DFT-r2SCAN predicts that the point defect Se_I in Sr4AuN2I (R-3m, rhombohedral) (1-in-4 replacement) has a total spin moment m_s of the cell of 1 μB and a largest local magnetic moment (spin contribution) of 0.252 μB.
MS0 predicts that a neutral Co vacancy (4-fold site) in Zr4Co7Ge6 (Im-3m) (34-atom cell) has a near-Fermi-level density of states (DOS, window half-width ≈ 0.4 eV) of 0.535 states/eV per atom.
CAM-B3LYP predicts that Bi substituting for S in Cs2NbSBr5 (I4mm) (1 in 4) (remark: doubtful) has a theoretical max. energy gap near E_F of 4.027 eV, a theoretical E_gap (HOMO-LUMO) of 4.027 eV, a total spin moment m_s of the cell of 1 μB and a largest local magnetic moment (spin contribution) of 0.763 μB.
PBEsol+D3(BJ) predicts that zinc-blende AlAs has a theoretical E_g^dir of 1.882 eV. As measured, it has a smallest direct gap of 3.03 eV (zincblende, 300 K, excitonic gap, photoluminescence).
DFT (LDA) predicts that YSi2 (P6/mmm, hexagonal) has a near-Fermi-level density of states (DOS, window half-width ≈ 0.4 eV) of 0.541 states/eV per atom.
TM gives the point defect Sb_S (site 2 of 3) in a sheet of ordered SnS1.5Te0.5 (1-in-18 replacement) (remark: doubtful) a work function φ of 5.5 eV.
DFT-r2SCAN gives ZnSnO3 (R-3c, rhombohedral) an electron effective mass of 0.21 m_e.
DFT-r2SCAN gives a 2D slab of CdZn2Se3 an IP of 6.3 eV.